Computed values

We ran DFT-PBEsol on the (10-10) surface of NaLiNb2Se4 (space group P-3m1) (15.1 Å film) and found that its WF is 4.3 eV.
When Fe3Co2(001) surface (space group I4/mmm, no. 139) (7.0 Å thick layer) is calculated with r2SCAN+SOC, the WF is 3.9 eV.
When Pt2CuAl(100) surface (space group I4/mmm, no. 139) (6.0 Å thick layer) is calculated with DFT-r2SCAN, the WF is 5.0 eV.
We ran DFT-r2SCAN on Rh5Ni(110) surface (space group P4/mmm, no. 123) (3.8 Å thick layer) and found that its WF is 5.2 eV.
We ran WC on the (010) surface of Ti5MoC6 (space group C2/m) (4.6 Å film) and found that its WF is 3.6 eV.
We ran DFT-PBEsol on a (100) film of BaGa3Al (about 11 Å thick, with In for the outermost Al) and found that its WF is 3.6 eV.
We ran r2SCAN+D3(BJ)+SOC on the (110) surface of Pt3Ag2 (space group I4/mmm) (3.9 Å film) and found that its WF is 5.2 eV.
When the point defect In_Pt (next to 3 Se and 3 Te) in a sheet of Pt3Se4Te2 (sublattice concentration 1/9) is calculated with DFT-PBEsol (remark: doubtful), the WF is 5.0 eV.
We ran DFT-HSE06 on the (010) surface of VNbO4 (space group Cmm2) (10.0 Å film) and found that its WF is 5.7 eV.
When Sc2TeSe(11-20) surface (space group R-3m, no. 166) (13.8 Å thick layer) is calculated with DFT-HSE06, the WF is 3.1 eV.
When a two-dimensional (2D) nanosheet of Sc4C2F3 (space group P-3m1, no. 164) (1-layer slab) is calculated with DFT (LDA), the WF is 4.2 eV.
We ran DFT (LDA) on the (100) surface of CaMg2Cu4 (space group I4/mmm) (6.6 Å film) and found that its WF is 4.4 eV.
When RhSn2(101) surface (space group I4/mcm, no. 140) (6.4 Å thick layer) is calculated with BEEF-vdW, the WF is 4.5 eV.
When BaMgAgGa(11-20) surface (space group R3m, no. 160) (4.7 Å thick layer) is calculated with DFT (LDA), the WF is 2.8 eV.
We ran DFT-PBEsol on SrPtAs(11-20) surface (space group P-6m2, no. 187) (6.4 Å thick layer) and found that its WF is 3.7 eV.
We ran vdW-DF3-opt1 on ZrTa5Nb4(101) surface (space group P4/mmm, no. 123) (9.7 Å thick layer) and found that its WF is 3.9 eV.
When AgCuAl(010) surface (space group P21/m, no. 11) (6.6 Å thick layer) is calculated with vdW-DF-C09 (remark: doubtful), the WF is 4.5 eV.
We ran r2SCAN+D4 on a two-dimensional (2D) nanosheet of AsSeCl (space group P63mc, no. 186) (5-layer) (remark: doubtful) and found that its WF is 7.0 eV.
We ran DFT-r2SCAN on Ag4CuIn(010) surface (space group Amm2, no. 38) (8.8 Å thick layer) and found that its WF is 4.0 eV.
When MoNiCu2(110) surface (space group P4mm, no. 99) (3.7 Å thick layer) is calculated with DFT-PBEsol, the WF is 4.7 eV.
We ran DFT-HSE06 on BaAuIn2Si(100) surface (space group I4mm, no. 107) (9.2 Å thick layer) and found that its WF is 3.6 eV.
We ran optPBE-vdW on CaCo2Sb2(100) surface (space group I4/mmm, no. 139) (8.5 Å thick layer) and found that its WF is 4.4 eV.
When a film with its surfaces parallel to the (010) planes of RuCuO4 (film thickness ca. 9 Å, Miller indices {100} in the underlying tetragonal lattice, N substitution at the outermost O positions) is calculated with DFT-PBEsol, the WF is 6.1 eV.
We ran optPBE-vdW on the (10-10) surface of SrCu3Si2 (space group P63/mmc) (10.4 Å film) and found that its WF is 4.2 eV.